Calculated properties

crystal & symmetry & case & functional & remark & result \\
\hline
PbZnTe2 & - & neutral Pb vacancy in a sheet, 36-atom cell, from the pure elements & r2SCAN+rVV10 & doubtful: it includes the strain energy of another functional's geometry & defect formation energy 2.61 eV \\
Hf$_2$MoRu intermetallic & P4/mmm, tetragonal & (110) surface, 9.1 Å slab & HSEsol & doubtful: it includes the strain energy of another functional's geometry & surface energy 2.70 J/m² \\
Pt$_5$Ag$_3$ intermetallic & Cmmm, orthorhombic & neutral vacant Pt site (VPt) (site 3 of 3), Pt-rich limit, 32-atom supercell & DFT (PBEsol) & - & defect formation energy 1.16 eV \\
MgAgZn$_2$ intermetallic & I$\bar{4}$m2, tetragonal & (100) surface, 6.1 Å slab & MGGAC & - & density of states within about 0.2 eV of the Fermi level 0.350 states/eV per atom \\
Sc$_3$PdAg$_2$ intermetallic & P4/mmm, tetragonal & - & PET-OMat-S (machine-learned potential) & - & volume 19.6 Å³ per atom \\
Pt$_2$Cu intermetallic & P6$_3$/mmc, hexagonal & (0001) surface, 6.6 Å slab & DFT (PBEsol) & doubtful & density of states within about 0.2 eV of the Fermi level 1.432 states/eV per atom \\
strontium calcium palladium antimonide Sr$_2$CaPd$_3$Sb$_4$ & P$\bar{4}$m2, tetragonal & neutral vacant Sb site (VSb) (site 3 of 3), pure-element reservoirs, 30-atom supercell & SOGGA11 & doubtful: it includes the strain energy of another functional's geometry & defect formation energy 1.52 eV \\
Al2SiSe & I-42d & - & DFT (PBEsol) & - & hole mass (harmonic mean over directions) 0.557 m_e; shear modulus (Hill average) 31.24 GPa; Young's modulus (Hill average) 80.45 GPa; elastic constant C11 89.54 GPa; elastic constant C12 51.45 GPa \\
BaSrPtZn intermetallic & R3m, rhombohedral & (11$\bar{2}$0) surface, 6.7 Å slab & r2SCAN+SOC & - & calculated band gap 0.00 eV \\
antiperovskite Ba3SnO & Pm-3m & Se substituting for O, 1 in 8 & HISS & - & calculated gap between filled and empty levels 0.000 eV \\
hafnium nickel germanide HfNi$_3$Ge$_2$ & P6$_3$/mmc, hexagonal & neutral vacant Hf site (VHf), 36 atoms per supercell & rVV10 & - & density of states within about 0.4 eV of the Fermi level 0.595 states/eV per atom \\
zirconium manganese phosphide ZrMn$_2$P$_2$ & I4/mmm, tetragonal & (100) surface, 5.7 Å slab & DFT (PBEsol) & - & work function 4.42 eV \\